Calculated properties

formula & space group & case & functional & remark & surface energy γ [J m⁻²] & measured \\
\hline
MnFe$_{2}$Ge & Fm$\bar{3}$m, no. 225 & (110) surface, 6.0 Å slab & r²SCAN & doubtful: it includes the strain energy of another functional's geometry & 1.75 & - \\
ZrAgAl & I4mm, no. 107 & (110) surface, 10.7 Å slab & HSE06 & doubtful: it includes the strain energy of another functional's geometry & 1.54 & - \\
InAl$_{3}$P$_{2}$Sb$_{2}$ & P3m1, no. 156 & (11$\bar{2}$0) surface, 4.2 Å slab & HISS+SOC & doubtful: it includes the strain energy of another functional's geometry & 0.53 & - \\
Ti$_{3}$MoPt & Cmcm, no. 63 & (001) surface, 4.4 Å slab & SevenNet-0 (machine-learned potential) & - & 1.66 & - \\
TiSnS$_{3}$Se & Imm2, no. 44 & (110) surface, 10.1 Å slab & PBEsol & - & 0.37 & - \\
CrIr$_{2}$Pd & R$\bar{3}$m, no. 166 & (11$\bar{2}$0) surface, 5.4 Å slab & r²SCAN & - & 2.64 & - \\
BaMg$_{2}$P$_{2}$O$_{8}$ & P$\bar{3}$, no. 147 & (10$\bar{1}$1) surface, 12.0 Å slab & HSE06 & - & 0.45 & - \\
MgCu2In & Fm-3m & (110) surface, 6.6 Å film & HSE06 & doubtful: it includes the strain energy of another functional's geometry & 0.94 & - \\
Au8AgIn2 & Immm & (001) surface, 11.8 Å film & PBEsol & - & 1.04 & - \\
bct Sn & I4/mmm & (101) surface, 12.8 Å film & WC & doubtful: it includes the strain energy of another functional's geometry & 0.48 & Sn (phase not stated): mean surface energy 0.685 J/m² (at high temperature, zero creep) \\
TaNbSi & Fmmm, no. 69 & (110) surface, 8.8 Å slab & HISS+SOC & doubtful: it includes the strain energy of another functional's geometry & 2.84 & - \\
Te & Pm$\bar{3}$m, no. 221 & (001) surface, 9.5 Å slab & MS2 & doubtful: it includes the strain energy of another functional's geometry & 0.19 & - \\
Pb$_{4}$SnTe$_{5}$ & Immm, no. 71 & (100) surface, 6.8 Å slab & PBEsol & - & 0.47 & - \\
Nb$_{2}$CN & P3m1, no. 156 & (11$\bar{2}$0) surface, 6.2 Å slab & PET-OMAD-S (machine-learned potential) & - & 2.56 & - \\
Sc$_{5}$HfN$_{6}$ & C2/m, no. 12 & (010) surface, 4.7 Å slab & r²SCAN & - & 3.13 & - \\
CuCd$_{2}$GaS$_{4}$ & Cm, no. 8 & (010) surface, 7.8 Å slab & r²SCAN & - & 0.35 & - \\